Simulation summary

ordered InSb₀.₂As₀.₈ (I4/mmm) | LDA | density of states within about 0.2 eV of the Fermi level 0.572 states/eV per atom
ZrNiGe (P4/nmm) | r2SCAN | density of states within about 0.2 eV of the Fermi level 0.484 states/eV per atom
SnSeTe (C2/m), -1% biaxial strain in the (100) plane | r2SCAN (remark: doubtful: the average over energy may be far from the value at the Fermi level itself, and can even change the other way) | density of states within about 0.2 eV of the Fermi level 0.354 states/eV per atom
Pd2Pt2Al (I4/mmm), on the lattice of Pd2Au2Al | SCAN+rVV10 | density of states within about 0.2 eV of the Fermi level 1.034 states/eV per atom
NbMo₃Co₃ (P-6m2), -2.25% uniaxial strain along [11-20], other dimensions held | HSEsol | density of states within about 0.2 eV of the Fermi level 0.593 states/eV per atom
ordered Hf₀.₂₅Ti₀.₇₅Si (Pmmm), -3% uniaxial strain along [100], other dimensions held | PBEsol (remark: doubtful: the differences between the cells may be largely numerical noise or rounding) | density of states within about 0.2 eV of the Fermi level 0.562 states/eV per atom
Li₂CdSn (F-43m) | PBEsol | density of states within about 0.2 eV of the Fermi level 0.101 states/eV per atom | shear modulus (Hill average) 22.93 GPa | Young's modulus (Hill average) 58.62 GPa | elastic constant C11 54.86 GPa | elastic constant C12 38.65 GPa | elastic constant C44 44.50 GPa
TaPtSe4 (P2/m) | HSE06+D3(BJ) | density of states within about 0.2 eV of the Fermi level 0.333 states/eV per atom
Cr₂Ru (Fd-3m) | SCAN | density of states within about 0.2 eV of the Fermi level 0.730 states/eV per atom
Sn₄HgSeTe₄ (I4mm) | TM | density of states within about 0.2 eV of the Fermi level 0.282 states/eV per atom
Ag₃In₂ (Fddd) | r2SCAN | density of states within about 0.2 eV of the Fermi level 0.285 states/eV per atom
Ru3Pt2Ag (Cm) | MS0 | density of states within about 0.2 eV of the Fermi level 1.058 states/eV per atom
HfTiNi₂Si₂ (Amm2), +1.5% biaxial strain in the (001) plane | MGGAC | density of states within about 0.2 eV of the Fermi level 0.523 states/eV per atom
HgHF (P4/nmm) | PBEsol+D3 | density of states within about 0.2 eV of the Fermi level 0.166 states/eV per atom
2H-NbSe2 (P63/mmc) | GFN1-xTB (tight binding) | density of states within about 0.2 eV of the Fermi level 1.513 states/eV per atom
Sc₂PtGa (P4/mmm) | r2SCAN | density of states within about 0.2 eV of the Fermi level 0.404 states/eV per atom | mean Fermi velocity 5.591 10⁵ m/s | Poisson's ratio (Hill average) 0.315 | longitudinal speed of sound in a polycrystal 4.617 km/s | transverse speed of sound in a polycrystal 2.400 km/s | elastic Debye temperature 303.7 K